Within r2SCAN+rVV10, W on the In site (WIn) in indium(III) nitride [F-43m] (sublattice concentration 1/27) is found to have a calculated energy of the lowest unoccupied state relative to the highest occupied state of 0.000 eV. Within vdW-DF, a neutral As vacancy (VAs) in caesium arsenide [P63cm] (calculated in a cell of 24 atoms) is found to have a calculated energy of the lowest unoccupied state relative to the highest occupied state of 0.000 eV. Ga7InAs2Sb6 [P1] was studied in DFT (LDA), where its calculated energy of the lowest unoccupied state relative to the highest occupied state equals 0.051 eV. Zn on the Al site (ZnAl) (site 2 of 2) in Al2In3As2Sb3 [Cm] (sublattice concentration 1/6) was studied in TPSS, where its calculated energy of the lowest unoccupied state relative to the highest occupied state equals 0.000 eV. Within DFT-PBEsol, neutral Sb on the In site (SbIn) (site 1 of 6) in In6P2AsSb3 [Pm] (calculated in a cell of 24 atoms) is found to have a calculated energy of the lowest unoccupied state relative to the highest occupied state of 0.000 eV. Within DFT-PBEsol, As on the C site (AsC) in monoclinic silver(I) carbonate (25% As doping) is found to have a calculated energy of the lowest unoccupied state relative to the highest occupied state of 0.000 eV. A neutral In vacancy (VIn) (site 3 of 8) in In8P3AsSb4 [Pm] (calculated in a cell of 32 atoms) was studied in OFR2, where its calculated energy of the lowest unoccupied state relative to the highest occupied state equals 0.000 eV. Neutral Fe on the Mg site (FeMg) in AlFeMgO4 [Imma] (calculated in a cell of 28 atoms) was studied in LC-ωPBE, where its calculated energy of the lowest unoccupied state relative to the highest occupied state equals 6.712 eV, its total magnetic moment per cell equals 4 μ_B and its largest on-site spin moment equals 4.199 μ_B.